First-principles data

LAK on r2SCAN geometries gives the nearest metal to an H on metal at interstitial H (charge -1) in amorphous ternary oxide containing gallium and zinc in a mole ratio of 2 to 1 (remark: such values missed their lab check; a learned potential made the glass; some sites include a lasting rearrangement of the glass; most sites probably have a lower form) a magnitude of the ⁶⁷Zn quadrupole coupling constant C_Q, averaged over 8 sites where the metal is Zn of 22.5 MHz, a minimum absolute nuclear quadrupole coupling constant C_Q of zinc-67 among 8 sites where that atom is zinc of 12.1 MHz, a ⁶⁷Zn C_Q magnitude (max of 8 Zn sites) of 57.5 MHz, a 1σ variation over 8 Zn sites in the unsigned ⁶⁷Zn NMR quadrupolar coupling C_Q of 14.9 MHz, an average absolute value of e²qQ/h (C_Q) for ⁷¹Ga at 24 such sites occupied by gallium of 21.0 MHz and a minimum magnitude of C_Q(⁷¹Ga) over 24 such Ga sites of 9.6 MHz.